{"compound": "amorphous In-Zn oxide (In:Zn = 1:1)", "system": "O atom (bonded to 2 In and 1 Zn; 3.28 Å from the defect) at an O vacancy holding two H (charge +2; as one H on metal and a hydroxyl; the missing O was bonded to 3 In and 1 Zn; nearest metals Zn at 1.9 Å, In at 2.2 Å, In at 2.2 Å, In at 2.7 Å and Zn at 3.3 Å)", "method": "r2SCAN meta-GGA", "remark": "not checked against measurements; a learned potential made the glass; the structure isn't a minimum in HSE06; without the cell's charged background, about 0.2 eV higher per unit of positive charge; with the core hole its sign may differ", "initial-state O 1s binding energy relative to the average for oxygen in the defect-free film [eV]": -0.18, "defect-induced initial-state shift in the O 1s binding energy of the same atom [eV]": -0.08}
{"compound": "amorphous SiO2 with 4.1 OH per nm²", "system": "reaction OH* + FC6H4NH2 → C6H5FN* + H2O, 1.45 nm² cell", "method": "ωB97M-V//r²SCAN+rVV10", "remark": "not checked against measurements; one patch of a glass that a learned potential made; the slab has a lower form", "ΔE, separated reactants → adsorbed products [eV]": -0.50, "net reaction energy with reactants and products at infinite separation [eV]": -0.01, "desorption energy E_des of the gas-phase product [eV]": 0.49}
{"compound": "bond scission of adsorbed CH2CHCHCH2O that gives CH2CHCHCHO* and H* on rhodium (111)", "method": "RPBE//rev-vdW-DF2", "reaction barrier measured from the adsorbed reactant [eV]": 0.27}
{"compound": "a-InGaZnO4", "system": "O atom (bonded to 1 Ga and 2 Zn; to 2 Ga and 2 Zn without the defect; 3.08 Å from the defect) at an O vacancy holding one H (charge -1; as H on metal; the missing O was bonded to 1 Ga and 3 Zn; nearest metals Zn at 1.8 Å, Zn at 1.9 Å, Zn at 2.0 Å, Ga at 3.0 Å and In at 3.3 Å)", "method": "r2SCAN meta-GGA", "remark": "such values missed their lab check; a learned potential made the glass; it may ionize in a larger cell; metals trap two of the electrons, and in HSE06 such forms are almost never as stable as charge +1", "nuclear quadrupole coupling constant C_Q of ¹⁷O [MHz]": 4.74, "EFG asymmetry parameter η": 0.70}
{"compound": "the reaction CH3C(CH)O* → CH3C(C)O* + H* on Co(0001)", "method": "rev-vdW-DF2", "breaking C-H bond distance at the TS [Å]": 1.70, "imaginary frequency of the transition state (magnitude, rigid slab) [1/cm]": 739, "transition-state net Bader charge of the adsorbate [e]": -0.82, "ZPE correction to Ea,fwd [eV]": -0.14}
{"compound": "Li + S system (two neutral atoms in free space)", "system": "lowest electronic state found, the interaction energy over the bare nuclei's repulsion", "method": "scalar-relativistic r²SCAN", "remark": "not checked against measurements", "screening function φ(1.2 Å)": 0.0123, "screening function φ(1.3 Å)": 0.00732, "screening function φ(1.4 Å)": 0.00323, "screening function φ(1.5 Å)": -1.34e-05, "screening function φ(1.6 Å)": -0.00253}
{"compound": "monoclinic HfO2", "system": "arsenic on the hafnium site, charge -1, no free-carrier scattering, averaged over directions", "method": "HSE06 (partly with r²SCAN force constants) + T-matrix and Boltzmann transport", "remark": "the same calculation in r2SCAN missed its lab check on dopants that give free carriers; the defect's scattering is probably a little low; the host's anharmonic force constants fit less well than usual", "lattice heat conductivity for 1 × 10¹⁷ defects per cubic centimetre at 300 K [W m⁻¹ K⁻¹]": 13.1, "lattice thermal conductivity (LTC) with 1 × 10^18 defects/cm^3 at T = 300 K [W m⁻¹ K⁻¹]": 13.0, "lattice thermal conductivity κl (300 K, 1e19 defects/cm³) [W m⁻¹ K⁻¹]": 12.9, "phonon thermal conductivity at 300 K and a defect density of 1 × 10²⁰ cm⁻³ [W m⁻¹ K⁻¹]": 11.7, "phonon thermal conductivity at 300 K and a defect density of 1 × 10²¹ cm⁻³ [W m⁻¹ K⁻¹]": 7.39}
{"compound": "gas-phase reaction TaF4(NEtMe) → TaF4 + NEtMe", "method": "a collision-limit estimate on ωB97M(2)//PBE0-D3(BJ)", "remark": "not checked against measurements", "log₁₀ of the upper-bound high-pressure-limit rate coefficient in s⁻¹ at 200 °C": -21.0, "log₁₀ of the upper-bound high-pressure-limit rate coefficient in s⁻¹ at 300 °C": -13.9, "log₁₀ of the upper-bound high-pressure-limit rate coefficient in s⁻¹ at 400 °C": -8.9}
{"compound": "short-circuited SrRuO3/PbTiO3/SrRuO3 (001) capacitor with a tetragonal P4mm film and RuO2-terminated electrodes", "system": "9 cation planes thick, ending in PbO, cubic perovskite SrRuO3 strained to fit the film, abrupt single-domain model, at the interface that the polarization points toward", "method": "r²SCAN+rVV10", "remark": "not checked against measurements", "surface density of contacts between the film's O and the electrode's Ru [per nm²]": 6.6, "length of the shortest contact between oxygen in the film and ruthenium in the electrode [Å]": 2.05, "⟨d⟩ of O(film)–Ru(electrode) contacts [Å]": 2.05, "surface density of contacts between the film's Pb and the electrode's Ru [per nm²]": 26.6, "length of the shortest contact between lead in the film and ruthenium in the electrode [Å]": 3.35, "⟨d⟩ of Pb(film)–Ru(electrode) contacts [Å]": 3.35}
{"compound": "bromine atom replacing selenium in a free-standing 1T-PtSe2 monolayer", "method": "HSE06 hybrid DFT", "remark": "a hybrid suits the metal reservoir poorly; not checked against measurements", "neutral defect formation energy (solid bromine and solid selenium references) [eV]": 0.81}
{"compound": "gas-phase reaction SnH3(OiPr) → SnH2 + iPrOH", "method": "transition-state theory on r²SCAN-D4//PBE0-D3(BJ)", "remark": "not checked against measurements", "lg(k∞/s⁻¹) at T = 200 °C": -6.2, "lg(k∞/s⁻¹) at T = 300 °C": -2.7, "lg(k∞/s⁻¹) at T = 400 °C": -0.3}
{"compound": "bare bixbyite In2O3(111)", "system": "reaction In* + 3 HCl(g) + 2 NMe3(g) → In vacancy holding 3 H + InCl3(NMe3)2(g) at a top In atom (originally bonded to 5 O), 1.78 nm² cell", "method": "rev-vdW-DF2//r²SCAN+rVV10", "remark": "not checked against measurements", "net reaction energy per atom removed [eV]": -3.68}
{"compound": "the gas-phase dissociative ionization e⁻ + Ni(CO)2(SMe2) → Ni(CO)2 + Me2S⁺ + 2 e⁻", "method": "B2GP-PLYP-D3(BJ)//ωB97X-D3(BJ)", "remark": "not checked against measurements", "thermochemical threshold at 0 K [eV]": 10.00}
{"compound": "second TS of aqueous Si–N bond scission by the HF/H3O⁺ pair in Si(CH2SiH3)(OH)2-NHSiH3 (a molecular model of SiCN)", "system": "3 further explicit waters, etchant at 1 mol/L, its parts already together, associative path; at this point: Si-N breaks", "method": "B3LYP-D4/C-PCM", "Si–N(leaving group) distance [Å]": 2.804, "abs(ν_imag) [1/cm]": 39}
{"compound": "amorphous In-Ga-Zn-O (In:Ga:Zn = 2:1:2)", "system": "O atom (bonded to 1 In, 1 Ga and 1 Zn; to 2 In and 1 Ga without the defect; 2.38 Å from the defect) at an O vacancy (charge +2; the missing O was bonded to 3 In and 1 Zn; nearest metals In at 2.1 Å, Zn at 2.1 Å, In at 2.3 Å, In at 2.7 Å and In at 3.3 Å)", "method": "LAK on r²SCAN geometries", "remark": "such values missed their lab check; a learned potential made the glass; the sign means little, as η is near 1", "nuclear quadrupole coupling constant C_Q of ¹⁷O [MHz]": 4.30}
{"compound": "HNMe2 adsorbed on bare Ni(111)", "system": "coverage 1.20 per nm², intact", "method": "rev-vdW-DF2", "remark": "the same calculation in r2SCAN+rVV10 missed its lab check", "adsorption energy E_ads (negative = exothermic) [eV]": -1.19}
{"compound": "hafnon (HfSiO4)", "system": "oxygen vacancy, charge +2", "method": "r2SCAN meta-GGA", "remark": "such values missed their lab check, which had only other elements; the frozen core may make Hf's shifts 10 to 20% too large", "initial-state shift in Hf 4f core-electron binding energy (ΔCEBE) from its perfect-crystal value, for a single atom 2.3 Å from the defect center [eV]": 0.84, "initial-state shift in Hf 4f core-electron binding energy (ΔCEBE) from its perfect-crystal value, for a single atom 2.4 Å from the defect center [eV]": 0.79}
{"compound": "aqueous [PbF3]⁻ ion", "system": "trigonal pyramidal, singlet", "method": "ωB97M-V/SMD//B3LYP-D4 with 12 explicit outer waters", "Σq_IAO(outer H2O) [e]": -0.40}
{"compound": "Cu(111) (clean surface)", "system": "reaction C6H13S* + H2O → HexSH + OH* at a full inhibitor layer of hexanethiol (bound by HexSH → C6H13S* + ½ H2; 6.1 per nm²), 1.48 nm² cell", "method": "rev-vdW-DF2//r²SCAN+rVV10", "remark": "r2SCAN+rVV10 missed its lab check on layers' densities and losses; a higher saddle may lie on the way", "ETS − E(separated reactants) [eV]": 1.22, "largest barrier from any local minimum along the path [eV]": 0.79}
{"compound": "Mo(110)-(2×1) with 0.5 ML of O in threefold hollow sites", "system": "surface Mo atom (bonded to H, O and 10 Mo, and to C of the adsorbate; 1.0 Å below the adsorbate-free surface's top heavy atom) beside intact adsorbed GaMe3, coverage 0.89 per nm²", "method": "r²SCAN on r²SCAN+rVV10 geometries", "remark": "at best metastable, as a reacted form is lower", "ground-state QTAIM charge of Mo [e]": 0.52, "QTAIM charge of Mo in the presence of the core hole, including the hole's charge [e]": 0.08}
{"compound": "electron-induced dipolar dissociation of gaseous GeF2(NH2)2 into GeF2(NH2)⁺ and NH2⁻", "method": "r²SCAN-D4//ωB97X-D3(BJ)", "remark": "not checked against measurements", "thermochemical threshold at 0 K [eV]": 11.60}
{"compound": "bare C54-TiSi2(001)", "system": "C atom (bonded to 2 O and C, and to Si of the surface) of intact adsorbed acetic acid, coverage 0.64 per nm²", "method": "PBEsol ΔSCF on r²SCAN+rVV10 geometries", "remark": "not checked against measurements; the thin slab distorts; the surface is metastable, as it has a lower form", "EB(C 1s) + Φ(adsorbate-free surface) − EB(C 1s, C bonded to 2 O and C in AcOH gas) [eV]": -4.01}
{"compound": "splitting of a free SiCl3(OCH2CF3) molecule into neutral SiCl2(OCH2CF3) and Cl fragments", "method": "PBE0-D3(BJ)//ωB97X-D3(BJ)", "remark": "not checked against measurements", "bond dissociation energy at 0 K [eV]": 4.67}
{"compound": "a-SiC:H with 42 at.% H (modeled as Si40C44H60)", "system": "reaction Si-CH3 + HF → Si-F + CH4 of one molecule with one Si-CH3 bond, at one 1.86 Å bond picked as typical, with the attacked Si bonded to 4 C, and the leaving C to 3 H and 1 Si at angles of 107°, 113° and 114° to the bond", "method": "r²SCAN+rVV10", "remark": "the glass is a bond-switching model; other bonds change too", "zero-point energy correction to the transition-state energy relative to the free gas and the empty glass [eV]": 0.04}
{"compound": "a-Al2O3 slab with 7.2 surface OH per nm²", "system": "reaction MoCl5 → MoCl4* + Cl* at a full inhibitor layer of iodoethane (bound by EtI + H* → C2H5* + HI; 4.5 per nm²), less one molecule per cell,, 1.11 nm² cell", "method": "r²SCAN+rVV10", "remark": "not checked against measurements; a product has no bond to the surface, and might desorb; a surface atom is drawn up, over an unknown barrier; one patch of a glass that a learned potential made; other bonds change too; the slab has a lower form", "ΔE, separated reactants → adsorbed products [eV]": -1.97}
{"compound": "CdI2-type CoBr2", "method": "rev-vdW-DF2", "remark": "open d shells are described poorly without a U", "maximum phonon frequency without non-analytical term correction (NAC) [1/cm]": 195, "E_ZPE [eV per atom]": 0.022, "molar vibrational entropy at 298 K (per mole of formula units) [J/(mol K)]": 125.1}
{"compound": "free-standing wurtzite (P6_3mc) ZnO(10-10) slab with 6 cation layers", "system": "2×1 cell, with 2 HCl taken up on each face per 34 Å² cell", "method": "r²SCAN+rVV10", "remark": "the same calculation in HSE06 missed its lab check; sensitive to the arrangement of H; the k-mesh can miss a band edge", "E_vac − E_VBM(bulk) averaged over both surfaces [eV]": 7.62}
{"compound": "gas-phase dipolar dissociation e⁻ + MoCl5(SH) → MoCl5⁻ + SH⁺ + e⁻", "method": "PBE0-D3(BJ)//ωB97X-D3(BJ)", "remark": "not checked against measurements", "thermochemical threshold at 0 K [eV]": 7.01}
{"compound": "ligand-transfer intermediate in the gas-phase reaction Rh(CH2CHCH2)(CO)2 + BH3 → RhH(CO)2 + BH2CH2CHCH2", "system": "singlet, with both the old and the new bonds", "method": "ωB97X-D3(BJ)", "entropy relative to the separated reactants at 298 K and 1 bar [J/(mol K)]": -153.4, "Rh–B distance for the extra bond between the two reactants [Å]": 2.30, "Mayer bond order of the additional Rh–B bond between the two reactants": 0.29, "Rh–H distance for the extra bond between the two reactants [Å]": 2.06, "Mayer bond order of the additional Rh–H bond between the two reactants": 0.15, "q_Hirshfeld (first reactant fragment) [e]": 0.28}
{"compound": "gas-phase reaction MoCp2 + HOSiH2OSiH2OH → MoH(OSiH2OSiH2OH)Cp2", "system": "second reactant: a molecular model of a pair of neighbouring silanols; surface modeled: silica", "method": "transition-state theory with Eckart tunneling on ωB97M-V//ωB97X-D3(BJ)", "remark": "not checked against measurements; a proton relay through the neighboring OH wasn't searched, and can be far lower; needs a change of spin, so may be far slower", "decadic logarithm of the fraction of reactive collisions for the singlet pathway in the infinite-pressure limit at 100 °C": -10.0, "decadic logarithm of the fraction of reactive collisions for the singlet pathway in the infinite-pressure limit at 200 °C": -9.6, "decadic logarithm of the fraction of reactive collisions for the singlet pathway in the infinite-pressure limit at 300 °C": -9.3, "decadic logarithm of the fraction of reactive collisions for the singlet pathway in the infinite-pressure limit at 400 °C": -9.1}
{"compound": "electron-impact fragmentation of PH(OH) gas into the cation P(OH)⁺ and the atomic anion H⁻", "method": "PBE0-D3(BJ)//ωB97X-D3(BJ)", "remark": "not checked against measurements", "thermochemical threshold at 0 K [eV]": 10.98}
{"compound": "bare Ru(0001) slab", "system": "B atom (in BCl2; bonded to 2 Cl, and to 3 Ru of the surface) of the adsorbed product of the step BCl3 → BCl2* + Cl*, coverage 0.99 per nm²", "method": "RPBE ΔSCF on r²SCAN+rVV10 geometries", "remark": "its lab check passed, but had no case like this; the product may have lower forms", "Fermi-referenced B 1s XPS binding energy calibrated to a single measured peak [eV]": 190.41}